DFT results

Sc4SiAsS2 [P2/m] / AM05 / density of states within about 0.4 eV of the Fermi level 0.295 states/eV per atom
LaScNi$_4$ [F$\bar{4}$3m] / HSEsol / density of states within about 0.4 eV of the Fermi level 0.369 states/eV per atom
KAuI$_4$ [P2$_1$/c], neutral interstitial H, 24 atoms per supercell, pure elements as reference / HSE06 (remark: doubtful: it includes the strain energy of another functional's geometry) / formation energy 0.9 eV
Pd6Ag5Bi [Cmmm], (010) surface, 6.2 Å film / r²SCAN+rVV10 / work function 4.8 eV
KNaLiAu3P2 [R3m] / OFR2 (remark: doubtful: the cell and its end members may not have kept one structure) / energy of mixing from KNa2Au3P2 and KLi2Au3P2 in the R-3m structure 4.425 meV/atom
Mg7In [Fm-3m], Pb substituting for In, 1 in 8 / optB88-vdW / density of states within about 0.4 eV of the Fermi level 0.391 states/eV per atom
FeAl3Si2 [Pbcn] / N12 / density of states within about 0.4 eV of the Fermi level 0.266 states/eV per atom
HfNb$_2$VC$_4$ [I4/mmm] / r²SCAN / density of states within about 0.4 eV of the Fermi level 0.403 states/eV per atom